Simulation summary

Formula; Symmetry; Functional; E_mix (ref. CdSe and HgSe, both P63mc) [meV per atom]
CdHg2Se3; Cmc21; vdW-DF2; -5.460